DFT results

Crystal	Symmetry	Method	Remark	Result
In3Al2As5	R3m	HSE06	-	calculated width of the largest electronic gap close to EF 1.026 eV; calculated E_gap (HOMO-LUMO) 1.026 eV
L12 NiPt3	Pm-3m	LDA	not the ground state	total magnetic moment per atom 0.2 μB/atom